CoRuF6 (R-3) by r²SCAN+U => energy above hull 0.0 meV/atom, density 4.56 g/cm³
CaLaCuIn (F-43m) by DFT-r2SCAN => elastic constant (C11) 61.2 GPa, elastic constant (C12) 40.7 GPa, elastic constant (C44) 29.2 GPa
trigonal TlMgNpCl6 (P-31c) by r²SCAN+U => mean Bader charge (Tl) 0.81 e, mean Bader charge (Mg) 1.74 e, mean Bader charge (Np) 2.12 e, mean Bader charge (Cl) -0.78 e
Y2NiSb (Amm2) by DFT-r2SCAN => interband ε2 (3 eV) 7.8, interband ε2 (5 eV) 9.3